First-principles data

Formula, Symmetry, System, Theory, Remark, Result
hydroxyl-covered (0001) face of alpha-Al2O3 with 15.3 bridged OH groups/nm², -, "band of the O-H stretch of hydrogen-bonded OH bonded to two Al (the higher in wavenumber of 2 such; 3 modes per cell) at the reacting site after the step O-H* + Si(nPr)Cl3 → O-Si(nPr)Cl2* + HCl, 1.4 nm² supercell", r²SCAN+rVV10, such values missed their lab check in r2SCAN+rVV10; the product may have lower forms, intensity-weighted average harmonic wavenumber 3751 cm^-1; ν̃_harm with H replaced by ²H 2730 cm^-1
zinc-blende GaAs, F-43m, "interstitial N, charge +1, Cs symmetry, local vibrational mode: the 3rd highest of 3", DFT-r2SCAN, the structure may be metastable in r2SCAN; may lie within the host's longitudinal optical band, "ν_harm 300 cm^-1; harmonic mode frequency ω (64-site supercell, Brillouin zone sampled at one point) 300 cm^-1; ν̃_harm (¹⁴N → ¹⁵N at the defect's N) 298 cm^-1"
clean Si(001)-(2×1) surface, -, "band of the antisymmetric Sn-H stretch of SnH2 bonded to Ge (one mode per cell) at the reacting site after the step SnH4(g) → SnH3* + H* (at neighbouring atoms of two dimers in one row (bare Si and bare Ge)), 2.4 nm² supercell", r²SCAN+rVV10, the product may have lower forms, ν̃_harm 1898 cm^-1; fundamental frequency in the Morse oscillator model 1832 cm^-1; ν̃_harm with H replaced by ²H 1349 cm^-1
4H-CSi, -, "vacancy–silicon complex (VC–SiC), 4H polytype, charge -1, C1 symmetry, local vibrational mode: the 2nd highest of 2, in a phonon gap", HSE06 at r²SCAN's lattice, "its lab check passed, but had no case like this", ν_harm 653 cm^-1
β-Si3N4(0001) with 6.0 NH2/nm² and 6.0 NH/nm², -, "band of the bend of NH bonded to two Si (the higher in wavenumber of 2 such; one mode per cell) at the reacting site before the step N-MoF5* + NH3 → N-MoF4(NH2)* + HF (earlier: MoF6 binds at N-H and loses F as HF; one surface proton had also moved), 1.5 nm² supercell", r²SCAN+rVV10, such values missed their lab check in r2SCAN+rVV10, ν̃_harm 1227 cm^-1; ν̃_harm with H replaced by ²H 1026 cm^-1
2H-MoS2, #194, "titanium–oxygen complex (TiMo–OS), 2H polytype, at the measured lattice, charge -1, Cs symmetry, local vibrational mode: the 2nd highest of 3", DFT-PBEsol, may lie within the host's longitudinal optical band, ν_harm 489 cm^-1
a-InGaZnO4 surface at a coverage of 6.9 OH/nm², -, "gain peak (mostly the O-H stretch of weakly hydrogen-bonded OH bonded to Ga) in the infrared difference spectrum (after less before, reacting groups only, field normal to the surface, 20 cm-1 line width) of the step O-ZrCl3* + H2O → O-ZrCl2(OH)* + HCl (earlier: ZrCl4 binds at O-H and loses Cl as HCl), 1.2 nm² supercell", r²SCAN+rVV10, "such values missed their lab check in r2SCAN+rVV10; one small patch, and a learned potential made the glass; other bonds also changed, which the equation doesn't show; the product may have lower forms", ν̃_harm 3721 cm^-1
"hydroxylated α-cristobalite SiO2(101) (single silanols, 4.9 OH/nm²)", -, "band of the Hf-O stretch of OH bonded to Hf (mixed with the bend of OH bonded to Hf; the 3rd highest in wavenumber of 3 such; 2 modes per cell) at the reacting site before the step Hf-O-H* + ZnEt2 → Hf-O-ZnEt* + C2H6 (earlier: HfCl4 binds at O-H and loses Cl as HCl, then H2O replaces the grafted group's Cl with OH, releasing HCl (three times)), 1.6 nm² supercell", rev-vdW-DF2, such values missed their lab check in r2SCAN+rVV10, intensity-weighted average harmonic wavenumber 531 cm^-1